Calculated properties

We ran LDA on SrCaNCl (P-3m1, #164) and found that its volume per atom is 20 Å^3/atom.

We ran PBEsol+D3 on InSe (R-3m) and found that its volume per atom is 28 Å^3/atom.

We ran PBEsol on AgCuCl6 (R-3, #148) and found that its volume per atom is 22 Å^3/atom.

We ran r²SCAN+D3(BJ) on Zr3TiSe8 (R-3m, #166) and found that its volume per atom is 25 Å^3/atom.

When ScZnRhO4 (Imma) (+1.5% biaxial strain in the (100) plane) is calculated with PBEsol, the volume per atom is 11 Å^3/atom.

When Cd2Sn2AsSb3 (C2, #5) is calculated with PET-OMat-S (machine-learned potential), the volume per atom is 35 Å^3/atom.

We ran PET-OMat-S (machine-learned potential) on RhAg4 (I4/m, #87) and found that its volume per atom is 17 Å^3/atom.

When AlInN2 (P-4m2, #115) is calculated with SCAN+rVV10, the volume per atom is 13 Å^3/atom.

When RhPtZnSn (Pmmm, #47) is calculated with r²SCAN+D3(BJ)-ATM, the volume per atom is 15 Å^3/atom.

We ran PBEsol on In3BN2P2 (P-4m2, #115) (+1.5% biaxial strain in the (001) plane) and found that its volume per atom is 17 Å^3/atom.

When Hg4SSeTe2 (I-42m, #121) is calculated with Stillinger-Weber (force field), the volume per atom is 30 Å^3/atom.

We ran PBEsol on TaNb3C4 (I4/mmm, #139) and found that its volume per atom is 11 Å^3/atom.